DFT results

| Compound | Symmetry | System | Functional | Result |
|---|---|---|---|---|
| Ni2SiP | Pnma, #62 | - | r²SCAN | ρ 5.94 g/cm³; signed distance to the hull of all other phases (positive above) 56 meV per atom; crystal binding energy relative to isolated atoms 4.75 eV atom⁻¹; electronic density of states at the Fermi level N(E_F) 0.37 per eV per atom |
| SrOsSi | P4/nmm, #129 | - | r2SCAN+rVV10 | atomic volume 23.1 Å³ per atom |
| CaLa2Pt3As3 | R-3c, #167 | neutral La monovacancy (V_{La}), lanthanum-rich environment | r²SCAN | E_f 5.53 eV |
| Ta6Au5C4 | R-3m | - | r²SCAN | compression modulus 215 GPa |
| NdCuO3 | R-3c, #167 | - | r²SCAN | E_form -2.22 eV atom⁻¹ |
| Ca6FeCrN6 | R3 | - | r²SCAN | ρ 3.30 g/cm³; signed distance to the hull of all other phases (positive above) 26 meV per atom; crystal binding energy relative to isolated atoms 4.53 eV atom⁻¹ |
| Cs2NaScH6 | Fm-3m | - | r2SCAN+rVV10 | atomic volume 17.8 Å³ per atom |
| GeMoO4 | P2/c, #13 | - | r2SCAN+U | net spin moment 0.00 Bohr magnetons per atom |